Computed values

With HSE, we obtain for Co2RhCl8 (C2/m) a calculated least direct gap of 0.61 eV. With r²SCAN, we obtain for AgPuO<sub>3</sub> (Pnma, No. 62) an energy above hull of 75 meV/atom, a cohesive energy of 5.06 eV/atom, a density of 9.50 g/cm³ and a formation energy with spin-orbit coupling of -2.202 eV/atom. Calculations on Pa<sub>2</sub>Ru<sub>3</sub>Si (R-3m, No. 166) with r²SCAN yield a formation energy of -0.7 eV per atom. With r²SCAN, we obtain for ThRh<sub>2</sub>Ge<sub>2</sub> (I4/mmm, No. 139) a volume of 18 Å³ per atom. With r²SCAN, we obtain for ScFe<sub>4</sub>Ru (F-43m, No. 216) an absorption of a small sphere in water (400 to 700 nm) of 12 μm²/μm³ and an absorption of a small sphere in water (700 to 1350 nm) of 3.2 μm²/μm³. With GW (G₀W₀@r2SCAN), we obtain for gamma-indium(II) selenide a calculated band gap of 1.4 eV. When it is measured, the band gap is 1.25 eV (γ, single crystal, 298 K, PL peak energy, exfoliated multilayer flake about 20 nm thick, photoluminescence). With r²SCAN, we obtain for Y<sub>5</sub>Sc<sub>4</sub>Pt<sub>4</sub> (I4/m, No. 87) a states at the Fermi level per eV per atom of its element (Y 4d) of 1.12, a states at the Fermi level per eV per atom of its element (Sc 3d) of 0.98 and a states at the Fermi level per eV per atom of its element (Pt 5d) of 0.11. With r2SCAN+rVV10, we obtain for Rb<sub>3</sub>Y<sub>3</sub>NbS<sub>8</sub> (R-3m, No. 166) a distance to the next valence band of its spin of 1.44 eV. With r²SCAN, we obtain for FeCuP (P4/nmm, No. 129) a resistivity times mean free path along worst axis of 84.1 ×10⁻¹⁶ Ω m². Calculations on Sc<sub>5</sub>Hf<sub>5</sub>Ge<sub>6</sub> (Amm2, No. 38) with r²SCAN yield a volume of 19 Å³ per atom. Calculations on ZrRhGa (P-62m, No. 189) with r²SCAN yield a resistivity times mean free path along worst axis of 27.3 ×10⁻¹⁶ Ω m². With r2SCAN+U+rVV10 shifted to the HSE06 gap, we obtain for CsNiCoCl<sub>6</sub> (P312, No. 149) an onset of direct absorption at 1 per μm of 3.33 eV, a calculated onset above band gap of 0.08 eV, an onset of direct absorption at 10 per μm of 3.57 eV, a direct absorption at 589 nm of 0.00 per μm and an efficiency of an ideal solar cell 0.5 μm thick by direct absorption of 2.1 %. Calculations on K<sub>3</sub>NaTl<sub>2</sub>Br<sub>6</sub> (C2/m, No. 12) with r2SCAN+rVV10 yield a calculated band gap of 3.9 eV. Calculations on YAuSnS3 (Pnma) with r2SCAN shifted to the HSE06 gap yield a refractive index at long wavelengths of 3.03, an electronic permittivity of 9.21, a refractive index at 589 nm of 3.79, a birefringence at long wavelengths of 0.107, a birefringence at 589 nm of 0.672 and an onset of direct absorption at 1 per μm of 1.78 eV. Calculations on Tl<sub>2</sub>NpCl<sub>6</sub> (P2<sub>1</sub>/c, No. 14) with r2SCAN+U yield a mean Bader basin volume (Tl) of 32.3 Å³, a mean Bader basin volume (Np) of 18.1 Å³ and a mean Bader basin volume (Cl) of 33.8 Å³. Calculations on Ni2In-type ytterbium(II) hydride with r²SCAN yield a resistivity times mean free path along worst axis of 78.9 ×10⁻¹⁶ Ω m². With r²SCAN, we obtain for Ca<sub>3</sub>Cu<sub>11</sub> (Immm, No. 71) a colour CIELAB (L*) of 82, a colour CIELAB (a*) of 5, a colour CIELAB (b*) of 4 and a colour CIELAB (C*) of 6. With r2SCAN shifted to the HSE06 gap, we obtain for TlSc(SO<sub>4</sub>)<sub>2</sub> (C2/m, No. 12) a refractive index at 589 nm (along b) of 1.68, a refractive index at 589 nm (at 17° from a) of 1.68 and a refractive index at 589 nm (at 21° from c) of 1.70. With r²SCAN, we obtain for Ca2Mg3Zn3Ge3 (P-62m) a states at the Fermi level of 0.22 per eV per atom. Calculations on Li<sub>2</sub>YInBr<sub>6</sub> (R3, No. 146) with HSE yield a calculated band gap of 4.0 eV. With r²SCAN, we obtain for Zr<sub>2</sub>CuAl (P4/mmm, No. 123) a quadrupole coupling size (Cu) of 2.26 MHz, a highest NQR line (Cu) of 1.13 MHz, a field gradient Vzz (Al) of -2.34 ×10²¹ V/m², a field gradient's asymmetry (Al) of 0.00, a quadrupole coupling size (Al) of 8.29 MHz and a highest NQR line (Al) of 2.49 MHz. With r2SCAN+U, we obtain for ZnNi<sub>3</sub>B<sub>4</sub>O<sub>10</sub> (P1, No. 1) a largest spin moment within a sphere of 1.72 μB. With r2SCAN+U+rVV10, we obtain for Ag<sub>4</sub>CuCl<sub>7</sub> (Cm, No. 8) a field gradient Vzz (Cu) of 14.8 ×10²¹ V/m², a field gradient's asymmetry (Cu) of 0.05, a quadrupole coupling size (Cu) of 78.8 MHz and a highest NQR line (Cu) of 39.4 MHz. Calculations on Y6Sn2ON (Fm-3m) with r²SCAN yield a shear modulus of 48.8 GPa, a Young's modulus of 125 GPa, a Poisson ratio of 0.28, a density of 6.11 g/cm³, a hydrostatic bulk modulus of 92.5 GPa and a universal anisotropy index of 0.00.